First-principles data

DFT-r2SCAN gives Sc4MgRh5 (P4/mmm) an ε″ (interband, 0.5 eV) of 72, an ε″ (interband, 0.75 eV) of 58, an ε″ (interband, 1 eV) of 48, an ε″ (interband, 1.25 eV) of 28, an ε″ (interband, 1.5 eV) of 21 and an ε″ (interband, 2 eV) of 11.
r2SCAN+rVV10 predicts that CaHPO4·2H2O (Cc) has an average partial charge on calcium by Bader partitioning of 1.67 e, an average partial charge on hydrogen by Bader partitioning of 0.64 e, an average partial charge on phosphorus by Bader partitioning of 3.86 e and an average partial charge on oxygen by Bader partitioning of -1.45 e.